First-principles data

[r2SCAN] Ag1 F6 Na1 Rb1 (C2, no. 5): electron mass 2° off the [101] direction = 17 m0
[r2SCAN+rVV10] C10H7BF2N2O2 (P-1, no. 2): electron effective mass at 18° from the b axis = 2.5 m0, effective electron mass at 15° to the ab-plane normal = 16 m0, electron effective mass along a direction 14° from [100] = 21 m0
[r2SCAN] melanothallite (Cu2OCl2): effective mass of electrons along the crystallographic a axis = 8.4 m0, electron effective mass along the b axis = 10 m0, m_e* along c = 28 m0
[r2SCAN+U] Ni1 O6 V2 (Amm2, no. 38): electron effective mass along the b axis = 1.9 m0, effective mass of electrons along the crystallographic a axis = 2.2 m0, m_e* along c = 26 m0
[r2SCAN] O5 Ta1 V1 (Pnma, no. 62): m_e* along c = 0.65 m0, effective mass of electrons along the crystallographic a axis = 0.71 m0, electron effective mass along the b axis = 1.1 m0
[r2SCAN+rVV10] C10H9NO5S (P-1, no. 2): electron mass 17° off the [1−10] direction = 4.6 m0, electron mass 24° off the [110] direction = 6.5 m0, effective electron mass at 14° to the ab-plane normal = 21 m0
[r2SCAN+rVV10] C16H12N4S2 (P-1, no. 2): CB effective mass m_e* at 12° from the a* direction = 1.1 m0, electron effective mass at 9° from the b axis = 4.0 m0, effective electron mass at 7° to the ab-plane normal = 6.5 m0
[r2SCAN] Cd1 O6 Sb1 Ta1 (P-31c, no. 163): electron effective mass in the ab plane = 0.37 m0, m_e* along c = 1.1 m0